DFT results

- Sb2STe2 (R3m): PET-OMAD-S+D3(BJ) (machine-learned potential) lowest optical-branch frequency at the BZ center (negative for an imaginary mode) 57.14 cm⁻¹
- VPdNi (Imm2), (110) surface, 8.6 Å film: DFT (PBEsol) work function φ 4.72 eV
- rhombohedral ScGaIn₂O₆ (R3): DFT (PBE) (remark: doubtful) m_h* (harmonic average over directions) 2.961 m0
- trigonal Mg₃SSe₂ (P3m1), (11-20) face, 4.1 Å film: DFT-LDA calculated lowest direct bandgap 2.725 eV
- MgCd4STe4 (Cm): PBE+D3(BJ) calculated width of the largest electronic gap close to E_F 0.802 eV, calculated energy gap between occupied and unoccupied states 0.802 eV
- tetragonal ordered Mg₀.₅Zn₀.₅O (P4/mmm), (110) face, 4.2 Å film: DFT (PBEsol) E_vac − E_CBM 3.39 eV
- monoclinic ordered Sb₂Te₁.₅Se₁.₅ (Cm), (010) face, 8.3 Å film: DFT (PBE) (remark: doubtful: it includes the strain energy of another functional's geometry) surface energy per unit area 0.25 J m-2
- ordered In₀.₇₅Ga₀.₂₅Se, Sn_In center (site 3 of 3) in a sheet, 8.33% Sn: PBEsol+D3 work function φ 4.12 eV
- β-InSe, isolated sheet, 1 layer: PET-OMat-S+D3(BJ) (machine-learned potential) cleaving energy 0.31 J m-2
- LaYB6C6 (R3m): r2SCAN meta-GGA calculated VBM–CBM gap 0.00 eV
- monoclinic ordered Ba₀.₅Sr₁.₅OI₂ (Cm): DFT (PBE) crystal density 4.547 g/cm3, nearest-neighbor distance averaged over all atoms 2.818 Å, a-axis length 15.13 Å, unit-cell parameter b 6.628 Å, c 7.775 Å, lattice angle β of the conventional cell 118.3 degrees
- wurtzite BP (P6₃mc), V_P× center, 48-atom cell: HSEsol calculated width of the largest electronic gap close to E_F 1.032 eV, calculated energy gap between occupied and unoccupied states 0.540 eV, total spin magnetic moment of the cell 1 μB, maximum local spin moment 0.302 μB; vs lab value: undoped BP (F-43m): band gap = 2.0 eV (298 K)
- Mg2STe (P3m1): DFT-LDA calculated width of the largest electronic gap close to E_F 1.360 eV, calculated energy gap between occupied and unoccupied states 1.360 eV
- cassiterite (SnO₂), F_O center, under +2% of biaxial strain in the (001) plane, 1 in 16: DFT-LDA (remark: doubtful: it includes the strain energy of another functional's geometry) ΔE_sub -0.42 eV
- MgSiN2 (R3m), (11-20) surface, 4.6 Å film: DFT (PBEsol) E_vac − E_CBM 3.78 eV
- rhombohedral ordered In₀.₅Ga₀.₅S (R3m), isolated sheet, 3 layers: HSE06@PBE calculated lowest direct bandgap 1.859 eV
- Li2GeO3 (Cmc21), Al substituting for Ge, 1 in 6: r2SCAN meta-GGA total spin magnetic moment of the cell 1 μB, maximum local spin moment 0.369 μB
- rhombohedral In₂O₃, (0001) face, 9.8 Å film: r2SCAN+rVV10 (remark: doubtful: it includes the strain energy of another functional's geometry) surface energy per unit area 1.48 J m-2
- ZnWO4 (P2/c), (001) surface, 10.0 Å film: MACE-MPA-0 (machine-learned potential) surface energy per unit area 0.92 J m-2
- tetragonal Si₂GeC (P-4m2): r2SCAN meta-GGA electronic density of states near the Fermi level (within about 0.4 eV) 0.147 states/eV per atom
- rock-salt HfN (Fm-3m), (001) surface, 4.5 Å film: r2SCAN+D3(BJ)-ATM work function φ 2.73 eV; vs lab value: HfN (Fm-3m): work function = 3.7 eV
- rhombohedral CrSiTe₃ (R-3): DFT-LDA CBM effective mass 0.90 m0
- tetragonal ordered Al₀.₅Ga₀.₅P (P-4m2): DFT (PBEsol) V/N 20.3 Å^3/atom
- orthorhombic Y₂Ni₂Ge (Immm), (100) face, 8.2 Å film: r2SCAN meta-GGA work function φ 3.46 eV